Simulation summary

KB2SbO6 in R-3, Ti at the Sb position (TiSb), sublattice concentration 1/4 by HSE => theoretical largest gap near E_F 4.239 eV, theoretical energy gap between occupied and unoccupied states 0.485 eV, net spin magnetisation per cell 1 μ_B, highest spin magnetic moment among all atomic sites 0.111 μ_B
NiPt in C2/m, Ag substituting for Ni (next to 4 Ni and 8 Pt), 1 in 16 by GGA-PBEsol (remark: doubtful: it relaxed to a cell whose proportions differ from the given one's by over 8%) => DOS within ~0.4 eV of E_F 1.462 states/eV per atom, spin polarization P close to the Fermi level -39.03 %, net spin magnetisation per cell 14.52 μ_B, highest spin magnetic moment among all atomic sites 0.753 μ_B
Pd3PtSr2 in R-3m, Ni at the Pt position (NiPt), sublattice concentration 1/4 by BEEF-vdW (remark: doubtful: it includes the strain energy of another functional's geometry) => substitutional energy 1.24 eV
FeTi3 in Cmcm, neutral Ti monovacancy (VTi) (15-fold site), simulation box of 24 atoms by r²SCAN+rVV10 => DOS within ~0.4 eV of E_F 1.134 states/eV per atom
TaBi3O7 in C222_1, Mo at the Ta position (MoTa), sublattice concentration 1/4 by r²SCAN+D3(BJ) (remark: doubtful: it includes the strain energy of another functional's geometry) => substitutional energy 3.94 eV
LuO2 in C2/m, (010) surface, 5.3 Å film by r²SCAN => E_vac − E_CBM 1.48 eV
(110) InIrY2 surface in P4/mmm, d_slab = 12.1 Å by vdW-DF3-opt1 (remark: doubtful: it includes the strain energy of another functional's geometry) => surface formation energy 1.21 J m-2
Rb2TiF5 in Immm, (010) surface, 6.3 Å film by r²SCAN => highest spin magnetic moment among all atomic sites 0.761 μ_B
SnCa2S4 in Pbam by TM => theoretical largest gap near E_F 0.943 eV, theoretical energy gap between occupied and unoccupied states 0.943 eV; vs experiment: SnCa2S4 (orthorhombic): band gap = 2.32 eV
Bi5SbS2Te7 in Cm, nanosheet, 2 ML by r²SCAN+D3(BJ) => average nearest-neighbor distance ⟨d_NN⟩ 2.942 Å, vertical distance between the top and bottom atoms 18.05 Å, average interlayer distance d 10.36 Å
TaW5Mo4 in P4/mmm by EAM (force field) => bulk modulus K 284 GPa
(110) AlAu surface in P4/nmm, d_slab = 10.0 Å by HSE => DOS within ~0.2 eV of E_F 0.195 states/eV per atom